Crystal, Space group, Case, Functional, Result
copper tantalum oxide Cu3Ta7O19, #176, spin polarisation off, r²SCAN, V/N 12 Å3/atom
Ta5Sn2C4, P-3m1, "neutral Sn vacancy, Sn-rich", r²SCAN, defect formation enthalpy ΔH_f 0.5 eV
Ni15Zn12Al2As2, P2/m, -, r²SCAN, calculated E_gap 0.0 eV
strontium gold arsenide Sr2AuAs, #225, -, r2SCAN+rVV10, density 6.87 g/cm³; energy relative to competing phases 37 meV/atom; cohesive energy of the solid 3.79 eV per atom
Ta14CsSi14N35, #143, -, r²SCAN, V/N 13 Å3/atom
AlTe, C2/m, -, r2SCAN+rVV10, density 3.80 g/cm³; cohesive energy of the solid 3.49 eV per atom
HgScAlSiO6, C2, -, r²SCAN, calculated direct gap E_g^dir 2.76 eV
GePBr, #62, point defect Si(P), "the study of a defect (r2SCAN+rVV10, against HSE06's band edges)", ΔH_f of the defect at E_F = E_VBM + E_g/2 in its most favorable growth limit 2.48 eV
scandium zirconium nitride Sc4ZrN5, #71, (010) surface plane, the study of adsorption in BEEF-vdW (on RPBE's structures), BEEF-vdW error estimate for E_ads(O) 0.45 eV
Mn5Al8 intermetallic, #87, "(231) surface plane, slab: large", "learned potential, on a structure that it relaxed and DFT didn't", "ΔE_F* (MLFF energy and relaxation, not DFT-relaxed) -1.26 eV"
Cu3AsS4 (110), #215, -, r2SCAN+rVV10, γ_surf 0.1 J/m²
LiB6C, #38, -, r2SCAN+rVV10, bulk modulus K 204 GPa
Na3Ga3(TeO6)(AsO4)2, P321, (10-10) surface, GGA-PBEsol, γ_surf 0.7 J/m²
ThCa26C27Se9, #156, -, HSE, calculated E_gap 0.0 eV
bismuth magnesium oxide Bi2MgO4, #14, (001) surface plane, r2SCAN+rVV10, E_vac − E_VBM 4.9 eV
orthorhombic indium(III) tungstate (100), -, -, r²SCAN, γ_surf 0.4 J/m²
Zr2CN, #166, -, "r2SCAN, for its lowest face", specific surface energy 1.60 J/m²; Φ 2.75 eV
yttrium gallium thorium sulfide Y4GaThS4, #87, (310) surface plane, r²SCAN, r2SCAN-calculated energy of nondissociative adsorption of NH3 -0.97 eV
Sn2CdHgLi4S8, #111, -, r2SCAN+rVV10, shear modulus μ 17 GPa; Young's modulus (Y) 45 GPa
lead tin niobium sulfide PbSnNb2S4, #156, -, r²SCAN, formation energy per atom -1.0 eV per atom
NaNH3I, #11, -, r2SCAN+rVV10, shear modulus μ 6 GPa; Young's modulus (Y) 15 GPa
Co4Ge3Sb6Se3, R-3, (02-21) surface, PET-MAD, MLIP molecular adsorption energy of H2 (MLIP-relaxed structures) -0.45 eV
BiVWO7, P-1, -, HSE, calculated direct gap E_g^dir 0.07 eV
cobalt nickel telluride Co12Ni9Te4, #25, -, r²SCAN, density 8.54 g/cm³; energy relative to competing phases 46 meV/atom; cohesive energy of the solid 4.34 eV per atom; electronic DOS g(E_F) 0.54 per eV per atom